DFT results

crystal, space group, system, method, remark, result
α-TiAu, -, "Pb at the Ti position, site fraction 1/16", HSE06, -, DOS near E_F (about ±0.4 eV) 0.395 states/eV per atom
MoRu₆, -, "(001)-oriented film, ~12 Å slab cut parallel to the {210} planes of the cubic parent structure", r²SCAN, -, work function 4.2 eV
monoclinic Nb₂Se, "C2/m, No. 12", "(100) surface, thickness t = 20.8 Å", r²SCAN, -, surface energy 1.0 J m⁻²
trigonal TiPt₃Si₆, "P3m1, No. 156", "(112̄0) surface, thickness t = 3.8 Å", v2-sregTM, "doubtful: the average over energy may be far from the value at the Fermi level itself, and can even change the other way", DOS near E_F (about ±0.2 eV) 0.468 states/eV per atom
tetragonal Zr₂Ti₃VC₆, "P4/mmm, No. 123", "Nb at the Ti position (site 2 of 2), site fraction 1/12", PET-OMAD-S (machine-learned potential), -, substitutional energy 0.0 eV
tetragonal TaMo, "P4mm, No. 99", "neutral vacancy on the Ta sublattice (next to 8 Mo), 24-site supercell", PBEsol+DMFT, -, largest long-lived d-shell local moment in the paramagnetic state 0.126 μB; maximum instantaneous local moment of a d shell 1.768 μB
cubic PdNi₇, "Fm3̄m, No. 225", -, HSE06, "doubtful: the average over energy may be far from the value at the Fermi level itself, and can even change the other way", spin polarization near the Fermi level -50.48 %
Pt2CuGa, I4/mmm, "(100) surface, 4.0 Å film", PET-MAD-S 1.6 (machine-learned potential), -, surface energy 1.8 J m⁻²
tetragonal TiPt₆Sn, "P4/mmm, No. 123", "Pb at the Sn position, site fraction 1/4", PBEsol, -, substitutional energy 1.2 eV
AgCu9, P4/mmm, "(110) surface, 5.5 Å film", r²SCAN, -, surface energy 1.6 J m⁻²
orthorhombic Ti₂F₃I₃, "Amm2, No. 38", -, LDA, -, atomic volume 25 Å3/atom
tetragonal TaCuPt₆, "P4/mmm, No. 123", -, r²SCAN, -, atomic volume 15 Å3/atom
Li2AgTlCl6, R3, "Ge substituting for Tl, 1 in 4", TASK, -, total spin magnetic moment of the cell 1 μB; largest local spin magnetic moment μ_spin 0.265 μB
tetragonal Sr₂Zn₄AlGe₃, "P4̄m2, No. 115", "neutral vacancy on the Sr sublattice, supercell size: 30 atoms, reference: pure elements", r²SCAN+D3(BJ), -, E_form 3.4 eV
hexagonal TaNi₆Zn, "P6̄m2, No. 187", "neutral Zn-on-Ni antisite defect (site 1 of 2), 24-site supercell", HSE06, "doubtful: the average over energy may be far from the value at the Fermi level itself, and can even change the other way", DOS near E_F (about ±0.4 eV) 0.312 states/eV per atom
monoclinic ZrTi₂Se₆, "C2/m, No. 12", "nanosheet, 1 monolayer", LDA, -, DOS near E_F (about ±0.2 eV) 0.271 states/eV per atom
WMo2Ge6, Fmmm, "(010) surface, 8.2 Å film", LDA, -, calculated bandgap 0.0 eV
TiNb2Ge6, C222, -, PBEsol, -, enthalpy of formation -0.5 eV per atom
AuCuIn, I4mm, "Zn substituting for Cu, 1 in 9", LDA, doubtful: it includes the strain energy of another functional's geometry, substitutional energy -0.1 eV
trigonal ordered AlAs₀.₁₂₅Sb₀.₈₇₅, "P3m1, No. 156", "P at the Sb position (site 2 of 7), site fraction 1/21", HSE06, doubtful: it includes the strain energy of another functional's geometry, substitutional energy -0.6 eV
tetragonal Ru₂CoNi₂Al₅, "P4/mmm, No. 123", -, PBEsol+DMFT, -, largest long-lived d-shell local moment in the paramagnetic state 0.283 μB; maximum instantaneous local moment of a d shell 1.366 μB
LaVO3, -, "(100) film, about 8 Å thick", HSEsol, not the ground state, total magnetic moment per atom 0.4 μB/atom
monoclinic Lu₄Te₃S₃O, "C2, No. 5", -, PBEsol, doubtful: the result may have an error that comes from the set-up or the analysis, reflectivity at 589 nm 30.80 %
tetragonal ordered Hf₀.₂Zr₀.₈Zn, "P4/mmm, No. 123", -, r²SCAN, -, a-axis lattice constant 3.313 Å; c 16.58 Å